{"compound": "amorphous indium gallium oxide (In:Ga = 1:1 in atomic ratio) with interstitial oxygen", "system": "at a site where it rests at charge 0 as a peroxide ion, with O bonded to Ga at 1.92 Å, Ga at 2.08 Å, In at 2.56 Å, and O bonded to Ga at 2.07 Å, In at 2.12 Å, Fermi level at the conduction band minimum, against ½O2", "method": "DD-PBE0", "remark": "a learned potential made the glass; not checked against measurements, and a related check on crystals missed; a single hole may be bound too weakly; one site in one model", "energy required to form the defect in charge state -1 [eV]": 0.24}
{"compound": "near-interfacial V_O defect with one F atom added, a-HfO2 on a-In3GaZn2O8", "system": "5.1 Å from interface 1 on the amorphous HfO2 side", "method": "r2SCAN", "remark": "one site in one model; the defect moves or rebonds away from this site; a lower structure may be missing; not checked against measurements", "reaction energy of passivation with F2 as the atomic reservoir, E_F at midgap of amorphous In3GaZn2O8 (negative if exothermic) [eV]": -4.03, "reaction energy of passivation by HF with release of 1/2 H2, Fermi level at midgap of amorphous In3GaZn2O8 (negative = exothermic) [eV]": -1.21}
{"compound": "one Re atom on free-standing graphene with a single C vacancy whose 3 rim atoms are replaced by N", "method": "rev-vdW-DF2 on r²SCAN+rVV10 geometries", "remark": "the same calculation in r2SCAN+rVV10 missed its lab check; a second code binds it more weakly", "penetration transition-state energy vs. free atom [eV]": -2.61}
{"compound": "diamond cubic Si", "space_group": "Fd-3m", "system": "Al on Si's site next to a vacancy of Si, charge -2, spin 1/2, about C2h symmetry, nucleus: Si with 3 Si at 2.35 to 2.41 Å and 1 Al at 2.74 Å, with the most spin, mean of 4 alike", "method": "r²SCAN on HSE06 geometries", "spin-up minus spin-down electron count in the atom's Voronoi cell [electrons]": 0.133}
{"compound": "gas-phase PdOBr fragmenting into PdO and atomic bromine", "method": "PBE0-D3(BJ)//ωB97X-D3(BJ)", "remark": "not checked against measurements", "0 K bond dissociation energy [eV]": 2.64}
{"compound": "gaseous NbCl4", "system": "name: niobium tetrachloride", "method": "ωB97M-V//ωB97X-D3(BJ)", "Nb 4d character of the orbital vacated on vertical ionization [%]": 64, "Cl 3p character of the orbital vacated on vertical ionization [%]": 29, "fraction of the vertically ionized orbital outside the occupied free-atom shells [%]": 6, "rms radius of the orbital vacated by ionization without geometry relaxation [angstrom]": 1.6}
{"compound": "gaseous ZnC12H24N2S4 in the saturated vapor over solid Zn2(C6H12NS2)4 (C6H12NS2 has SMILES CCN(C(=S)[S-])C(C)C)", "system": "P21/c phase, molecular solid, 2 formula units in each primitive cell", "method": "r²SCAN-D4//rev-vdW-DF2", "remark": "the same calculation in rev-vdW-DF2 missed its lab check on differences between like compounds; melting and decomposition are ignored; this method overstates metal-organics' vapor pressures, on average over tenfold", "amount fraction at the temperature at which the equilibrium vapour pressure is 1 Torr": 1}
{"compound": "amorphous Ga-Zn-O with Ga:Zn = 2:1", "system": "O atom (bonded to 2 Ga and 2 Zn at 1.91 to 2.07 Å), quenched structure 2, no defects", "method": "r²SCAN with semicore states", "remark": "such values missed their lab check; a learned potential made the glass; the sign means little, as η is near 1", "nuclear quadrupole coupling constant C_Q of ¹⁷O [MHz]": 2.59}
{"compound": "HCHO adsorbed on the Si-terminated (112) surface of tetragonal MoSi2", "method": "detailed balance with unit sticking on RPBE//rev-vdW-DF2", "remark": "the same calculation in rev-vdW-DF2 missed its lab check on binding energies", "log10 of the desorption rate constant in s⁻¹ at 200 °C": 5.7, "log10 of the desorption rate constant in s⁻¹ at 300 °C": 7.7, "log10 of the desorption rate constant in s⁻¹ at 400 °C": 9.1}
{"compound": "hydroxylated m-HfO2(-111) with 2.3 terminal and 2.3 bridging OH/nm²", "system": "etch step *Hf + *OH + HCl(g) + H2O(g) → *Hf-Cl + H2O(g) + H2O(g) (HCl turning OH into H2O, with H2O as the proton's relay), 1.31 nm^2 surface supercell", "method": "r²SCAN+rVV10", "remark": "not checked against measurements; a better way to the gas may need less", "energy to desorb both gaseous products [eV]": 2.68}
{"compound": "Si dangling bond (backed by three Si) with added H near the interface of SiO2 on Si(001) (model 3)", "system": "z = 0.9 Å into Si, with z = 0 at interface 2", "method": "r2SCAN", "remark": "one site in one model; a lower structure may be missing; the same calculation in HSE06 missed its lab check", "energy of passivation with H2 molecules as the source or sink of atoms (E_F midway between the Si VBM and CBM, negative if exothermic) [eV]": -1.05}
{"compound": "surface reaction BH3_ads → BH2_ads + H_ads on single-crystal Ru(10-15)", "method": "harmonic transition-state theory on r²SCAN+rVV10//rev-vdW-DF2", "remark": "the same calculation in rev-vdW-DF2 missed its lab check on barriers", "log10 of the forward rate coefficient in s⁻¹ at 200 °C": 13.0, "log10 of the forward rate coefficient in s⁻¹ at 300 °C": 13.1, "log10 of the forward rate coefficient in s⁻¹ at 400 °C": 13.1, "log10(k_rev/s⁻¹) at 300 °C, per site at unit coverages": 8.2, "log10 of the reactive sticking coefficient at 300 °C": 0.0}
{"compound": "reaction NbCp(CO)4* → Nb(cyclo[CCHCHCHCH])(CO)4* + H* on Si-terminated NbSi2(10-12)", "method": "harmonic transition-state theory on RPBE//rev-vdW-DF2", "remark": "the surface itself rearranges; the barrier may be far too high, as the path may not begin at the reactant's lowest pose; only an estimate, as no saddle converged; the reactant is unbound in this method, so this means little", "log10 of the forward rate coefficient in s⁻¹ at 200 °C": 0.5, "log10 of the forward rate coefficient in s⁻¹ at 300 °C": 2.4, "log10 of the forward rate coefficient in s⁻¹ at 400 °C": 3.8}
{"compound": "beta-Si3N4", "system": "Ge substitutional on Si, defect charge -2, off-center Ge resembling an interstitial next to a vacancy, scattering by free carriers excluded, 1e20 defects per cm³, mean over crystal directions", "method": "HSE06 (partly with r²SCAN force constants) + T-matrix and Boltzmann transport", "remark": "the same calculation in r2SCAN missed its lab check on dopants that give free carriers; the defect's scattering is probably a little low; may not be converged in the phonon mesh; this method makes the pure crystal's conductivity far too high", "κ_L at 200 K [W/mK]": 112, "κ_L at 400 K [W/mK]": 62.6, "κ_L at 600 K [W/mK]": 45.6}
{"compound": "the gas-phase dissociation MgCp⁺ → Mg⁺ + Cp", "method": "ωB97M-V//ωB97X-D3(BJ)", "remark": "not checked against measurements", "ΔE of dissociation at 0 K [eV]": 2.97}
{"compound": "4H-SiC", "space_group": "P63mc", "system": "interstitial F, 4H polytype, charge -1, C3v symmetry, local vibrational mode: the 2nd highest of 2 found about its light atoms, mostly of atoms other than the defect's F, 2-fold degenerate, in a phonon gap", "method": "PBEsol at r²SCAN's lattice", "remark": "its lab check passed, but had no case like this; further local modes may be missing", "harmonic vibrational frequency [1/cm]": 701}
{"compound": "Mo", "space_group": "Im-3m, no. 229", "system": "Li diffusion via vacancies, on the Mo sublattice, in a pair with one Mo vacancy", "method": "r2SCAN", "remark": "not checked against measurements", "barrier to long-range 3D migration [eV]": 1.35, "highest transition-state energy among the impurity hops, referenced to the ground-state impurity–vacancy complex [eV]": 0.51, "impurity–vacancy binding energy (positive if attractive) [eV]": 0.04}
{"compound": "Rh(C2H5)(PF3)2* fragmentation step giving Rh(PF3)2* + C2H5* on a RhAl(110) slab with an Al/Rh mixed termination", "method": "rev-vdW-DF2", "remark": "this method missed its lab check", "activation barrier relative to the adsorbed reactant [eV]": 0.34}
{"compound": "amorphous InGaZnO4 of low density (4.75 g/cm³)", "system": "O atom (bonded to 3 In and 1 Zn; 3.17 Å from the defect) at interstitial H (charge +1; as a hydroxyl; nearest metals Zn at 2.5 Å, Ga at 2.6 Å, Zn at 2.6 Å, In at 2.6 Å and In at 2.8 Å)", "method": "r2SCAN", "remark": "such values missed their lab check; a learned potential made the glass", "nuclear quadrupole coupling constant C_Q of ¹⁷O [MHz]": -0.89, "EFG asymmetry parameter η": 0.60}
{"compound": "homogeneous gas-phase silylation step SiH2Cl2 + Si2Cl6 → SiH2ClSiCl3 + SiCl4", "method": "transition-state theory with Eckart tunneling on PBE0-D3(BJ)//ωB97X-D3(BJ)", "remark": "not checked against measurements", "log₁₀ of the second-order rate constant (cm³ molecule⁻¹ s⁻¹) in the infinite-pressure limit at 100 °C": -50.3, "log₁₀ of the second-order rate constant (cm³ molecule⁻¹ s⁻¹) in the infinite-pressure limit at 200 °C": -42.9, "log₁₀ of the second-order rate constant (cm³ molecule⁻¹ s⁻¹) in the infinite-pressure limit at 300 °C": -38.0, "log₁₀ of the second-order rate constant (cm³ molecule⁻¹ s⁻¹) in the infinite-pressure limit at 400 °C": -34.5}
{"compound": "amorphous In2O3", "system": "O atom (bonded to 3 In; 3.26 Å from the defect) at an O vacancy holding two H (charge +2; as one H on metal and a hydroxyl; the missing O was bonded to 4 In; nearest metals In at 2.1 Å, In at 2.5 Å, In at 2.8 Å, In at 2.9 Å and In at 3.5 Å)", "method": "LAK on r²SCAN geometries", "remark": "such values missed their lab check; a learned potential made the glass", "nuclear quadrupole coupling constant C_Q of ¹⁷O [MHz]": 3.66}
{"compound": "amorphous multicomponent oxide with In, Ga and Zn cations in a mole ratio of 3:1:1", "system": "O atom (bonded to 4 In; 2.85 Å from the defect) at an O vacancy holding two H (charge 0; as two H on metals; the missing O was bonded to 3 In and 1 Ga; nearest metals Ga at 1.8 Å, In at 2.3 Å, In at 2.7 Å, In at 2.7 Å and In at 3.4 Å)", "method": "r2SCAN", "remark": "such values missed their lab check; a learned potential made the glass; the sign means little, as η is near 1", "nuclear quadrupole coupling constant C_Q of ¹⁷O [MHz]": 1.81, "EFG asymmetry parameter η": 0.94}
{"compound": "hydrogenated amorphous carbon (a-C:H) with 36% H (modelled as C96H54)", "system": "one NO molecule, at one cell's lowest site, centred 2.84 Å from the nearest atom of the undisturbed glass, closest contact N to H 2.58 Å", "method": "r²SCAN on r²SCAN+rVV10 geometries", "remark": "not checked against measurements; the glass is a bond-switching model; the search can miss sites where the gas takes an electron or reacts", "dissolution energy (referenced to the free gas, negative if favorable) [eV]": -0.16}
{"compound": "bare TiN(100)", "system": "reaction [C5H7O2]* + MoCp2H2 → H* + [C5H7O2]MoH(C5H5)2* (MoCp2H2 = bis(cyclopentadienyl)dihydridomolybdenum) at a full inhibitor layer of acetylacetone (enol) (bound by Hacac → C5H7O2* + ½ H2; 3.4 per nm²), less one molecule per cell,, 1.78 nm² cell", "method": "r²SCAN+rVV10", "remark": "not checked against measurements; from a constrained structure, not a true saddle; the constraint may raise the top", "E_TS − E(separated reactants) [eV]": 2.45, "activation barrier from the adsorbed state [eV]": 2.98}
{"compound": "gaseous BMe2(OAc)", "system": "name: (acetato)dimethylborane", "method": "PBE0-D3(BJ)//ωB97X-D3(BJ)", "remark": "not checked against measurements; the ion is at best metastable", "anion vertical detachment energy [eV]": 1.07}
{"compound": "amorphous multicomponent oxide with In, Ga and Zn cations in a mole ratio of 1:1:2", "system": "In atom (bonded to 6 O; 3.76 Å from the defect) at an O vacancy holding one H (charge +1; as H on metal; the missing O was bonded to 1 In and 3 Zn; nearest metals Zn at 1.8 Å, In at 2.1 Å, Zn at 2.3 Å, Zn at 2.5 Å and Zn at 3.6 Å)", "method": "r2SCAN", "remark": "not checked against measurements; a learned potential made the glass; without the cell's charged background, about 0.2 eV higher per unit of positive charge; with the core hole its sign may differ", "initial-state In 1s binding energy relative to the average for indium in the defect-free film [eV]": 0.21, "In 1s binding energy shift in the initial-state approximation, relative to the same atom without the defect [eV]": 0.18}
{"compound": "surface reaction CH3CH(CH2)OH_ads → CH3C(CH2)OH_ads + H_ads on single-crystal Ir(111)", "method": "RPBE//rev-vdW-DF2", "activation barrier relative to the adsorbed reactant [eV]": 0.44}
{"compound": "wurtzite GaN", "space_group": "P6_3mc, no. 186", "system": "H interstitial defect adjacent to a N interstitial, charge +1, C1 symmetry, local vibrational mode: the 2nd highest of 7, a bend or wag of H across its bond to N", "method": "r2SCAN", "harmonic frequency shift on replacing the defect's hydrogen with deuterium [1/cm]": -386.5, "harmonic frequency ratio r = ω(H)/ω(D) for deuterium substitution of the defect's hydrogen": 1.338, "Δω_harm (¹⁴N → ¹⁵N at the defect N) [1/cm]": -2.2, "change in harmonic vibrational wavenumber when one ¹⁴N lying 1.34 Å from the defect's nitrogen is replaced by ¹⁵N [1/cm]": -3.5}
{"compound": "free pair of neutral lithium and strontium atoms", "system": "spin treatment: unrestricted, state: lowest found", "method": "scalar-relativistic LDA", "remark": "unlike r2SCAN's", "net unpaired electron count at an internuclear distance of 1.4 Å": 1, "net unpaired electron count at an internuclear distance of 1.5 Å": 1, "net unpaired electron count at an internuclear distance of 1.6 Å": 1}
{"compound": "aqueous-phase Si–N bond cleavage by H2O, aided by F⁻, in the SiN_x model cluster Si(NH2)3-N(SiH3)2", "system": "1 M etchant, 3 more waters treated explicitly, associative channel", "method": "r²SCAN-D4/SMD//B3LYP-D4", "remark": "this method missed its lab check; the change with temperature is unreliable; ωB97M-V's Si-N barriers are far below those from measured etch rates", "base-10 logarithm of the per-bond Eyring rate in s⁻¹ at 80 °C and an etchant concentration of 1 mol L⁻¹": -0.1}
{"compound": "gaseous Cr(C6H6)(CO)3", "system": "from the crystal with space group P21/m, 2 formula units per primitive cell", "method": "rev-vdW-DF2", "dipole moment μ [D]": 5.76, "harmonic frequency of the softest vibrational mode [1/cm]": 22, "mean bond length ⟨d(Cr–C)⟩ [angstrom]": 2.081}
{"compound": "amorphous Al2O3 with 7.2 OH per nm²", "system": "reaction [C6H6N]* + WCl5 → Cl* + [C6H6N]WCl4 at a full inhibitor layer of aniline (bound by aniline + OH* → C6H6N* + H2O; 4.5 per nm²), 1.11 nm² cell", "method": "optB88-vdW//r²SCAN+rVV10", "remark": "not checked against measurements; one patch of a glass that a learned potential made; the slab has a lower form", "energy of the adsorbed products relative to the separated reactants [eV]": -0.87, "overall reaction energy, separated reactants to separated products [eV]": -0.60}